Calculated properties

initially bare cubic TaN(100), then modified (added F: 10.4 per nm²), recoil ejection of F from the surface, F recoil perpendicular to and away from the surface, outermost site, 1 F–Ta surface bond, cell area 0.77 nm², 0 K by r2SCAN+rVV10 on r2SCAN geometries (remark: not checked against measurements; r2SCAN probably overstates the slab's magnetism) → neutral F removal energy at frozen geometry 6.01 eV
amorphous In-Ga-Zn oxide (In:Ga:Zn = 1:4:1), O atom (bonded to 1 In and 2 Ga; 3.22 Å from the defect) at interstitial H (charge -1; as H on metal; nearest metals Ga at 1.7 Å, Ga at 1.8 Å, Ga at 2.6 Å, Zn at 2.7 Å and In at 3.1 Å) by r2SCAN (remark: such values missed their lab check; a learned potential made the glass; usually not the lowest form at this charge) → ¹⁷O C_Q 5.74 MHz, asymmetry parameter η of the electric field gradient tensor 0.54
Al in Fm-3m, randomly placed Mo atoms on Al sites, 2.9 per 100 lattice sites, atoms at rest, averaged over directions by LDA + Kubo-Greenwood on PBEsol geometries → ρ_res 20.4 μΩ cm, ρ_res/c (c = defect concentration) 7.1 μΩ cm per % of sites
HfZrO4 in Pc, Mg on Hf's site next to interstitial H, net spin 1 μB at charge 0 and 0 μB at charge -1, in a metastable form at charge 0 by r2SCAN (remark: one charge is never the lowest (negative U); such values missed their lab check) → effective phonon frequency ħΩ for charge state 0 in the 0/-1 configuration coordinate diagram 23 meV, reorganisation energy λ for q = -1, starting at the q = 0 equilibrium geometry 1.50 eV, S_HR in charge state -1, from the geometry of charge state 0 44, effective phonon frequency ħΩ for charge state -1 in the 0/-1 configuration coordinate diagram 30 meV, emission linewidth at 0 K for electron capture by the 0 charge state 0.60 eV
a-InGaZnO (In:Ga:Zn = 2:3:1), Ga atom (bonded to 4 O; 3.95 Å from the defect) at interstitial H (charge -1; as H on metal; nearest metals Zn at 1.6 Å, Ga at 1.7 Å, Ga at 3.2 Å, Ga at 3.5 Å and Zn at 3.6 Å) by r2SCAN (remark: such values missed their lab check; a learned potential made the glass; usually not the lowest form at this charge) → ⁷¹Ga quadrupole coupling C_Q (eQV_zz/h) 17.7 MHz, asymmetry parameter η of the electric field gradient tensor 0.81
monoclinic zirconia in P2₁/c, Zr-site Co (Co_Zr), charge +1, spin 2, about C1 symmetry, nucleus: Zr with 7 O at 2.04 to 2.28 Å, 3.15 Å from the atom with the most spin by r2SCAN on HSE06 geometries (remark: a lower, rearranged state exists; the ground state is unsure) → spin density integrated over the atom's Voronoi cell 0.000 electrons
bare α-Al2O3(0001), ordered monolayer of the carboxylic acid C7HF5O2 (R-COOH → RCOO* + H*, R = pentafluorophenyl, H* on a surface anion) by rev-vdW-DF2 (remark: not checked against measurements; a small difference, which magnifies errors) → ΔE per added molecule (2.56 → 3.41 molecules/nm², ΔE < 0 favorable) -3.0 eV
ordered Mg₀.₅Zn₀.₅Se in P-4m2, Se-site I (I_Se), ordered alloy by DD-RSH-CAM (remark: this method missed its lab check) → highest stable charge state 1 e, minimum stable charge state 0.00 e
single W adatom on the W/Cu(111) surface alloy with 25% W in the top layer by PBEsol (remark: the adatom is metastable, as it's lower once it enters or rearranges the surface; the adatom is partly embedded, or the surface buckles under it; the added element's arrangement is assumed) → d(ad–W), shortest, most stable site 2.22 Å, elevation above the unadsorbed surface's outermost atom at the energetically lowest site 1.58 Å, Bader charge at the lowest-energy site 0.20 e, abs(m_s) of the adatom from Hirshfeld partitioning, lowest-energy adsorption site 0.00 Bohr magnetons
short-circuited Rh(110)/Hf₀.₅Zr₀.₅O₂(001)/Rh(110) capacitor with a polar Pca2_1 film, 8 cation planes thick, ordered alloy, fcc Rh strained to fit the film, abrupt single-domain model, polarization counted from cubic fluorite, polarized from bottom to top, with one O moved from the film's outermost layer into the electrode at the bottom interface, one per 79 Å², neutral cell by r2SCAN+rVV10 (remark: not checked against measurements; an electrode reconstructed; the defect may be spread over several sites) → Bader electron transfer from the defect to the bottom electrode atoms 0.00
a bilayer of HfSSe (S-Hf-Se from the bottom) on HfSSe (Se-Hf-S from the bottom) with its upper layer shifted 7/12 of the cell's long diagonal from AcB BaC stacking, sites lettered from the bottom, anions in capitals, AcB CbA is at 1/3 by r2SCAN+rVV10 (remark: not checked against measurements) → relative stacking energy, referenced to AcB CbA -8.88 meV per unit cell, interlayer gap Δz between the interfacial atomic planes 3.105 Å
gas-phase dissociative ionization e⁻ + WCl5(NHtBu) → WCl4(NHtBu) + Cl⁺ + 2 e⁻ by B2GP-PLYP-D3(BJ)//ωB97X-D3(BJ) (remark: not checked against measurements) → reaction threshold energy from thermochemistry at 0 K 15.09 eV
a shorted capacitor of wurtzite Al0.86B0.14N (0001) between Ta-ended TaN(111) electrodes, 8 cation planes thick, ordered alloy with zigzag chains of the rarer cation, rock-salt TaN strained to fit the film, single domain by HSE06 band edges on the r2SCAN+rVV10 line-up (remark: this method missed its lab check; an interface reacted) → φ_Bn at the interface where P points from the electrode into the film 2.30 eV, electron SBH at the interface on the head side of the polarization vector 2.39 eV, p-type SBH (polarization away from the interface) 3.58 eV, p-type Schottky barrier with polarisation pointing towards the interface 3.49 eV
zirconium (Zr) in P6₃/mmc, Fe hopping between interstitial positions by r2SCAN → magnetic moment of Fe in the lowest-energy state 0 Bohr magnetons, defect relaxation volume in the ground state 12.5 Å3, closest Fe-Zr contact in the lowest-energy structure 2.40 Å
wurtzite aluminum nitride in P6₃mc, Al-site vanadium, charge -1, spin 3/2, about C1 symmetry, nucleus: Al with 4 N at 1.84 to 1.91 Å, 3.14 Å from the atom with the most spin by r2SCAN on HSE06 geometries → ²⁷Al quadrupolar coupling constant -4.59 MHz, spin density integrated over the atom's Voronoi cell 0.012 electrons
amorphous In-Zn oxide (In:Zn = 1:3), O atom (bonded to 2 In and 2 Zn; 3.90 Å from the defect) (the higher in coupling of 2 such) at an O vacancy with one H 4.1 Å away (charge -1; as H on metal; the missing O was bonded to 1 In and 3 Zn; the metals nearest to the vacant site are In at 1.4 Å, Zn at 1.8 Å, Zn at 2.1 Å, Zn at 2.7 Å and Zn at 3.3 Å) by LAK on r2SCAN geometries (remark: such values missed their lab check; a learned potential made the glass; it may ionize in a larger cell; metals trap two of the electrons, and in HSE06 such forms are almost never as stable as charge +1) → ¹⁷O C_Q 1.88 MHz